DFT (PBEsol) predicts that Zn5Mg3S3O2SeTe2 (Pmm2) has a density of states within about 0.4 eV of the Fermi energy of 0.082 states/eV per atom. DFT (PBEsol) predicts that Ga substituting for Ge in Cr3Ge (Pm-3n) (25% Ga) has a density of states within about 0.4 eV of the Fermi energy of 0.731 states/eV per atom.